Compound, Space group, Functional, Volume [Å³ per atom]
BaLuInBr6, P-31c, GGA-PBE, 41.0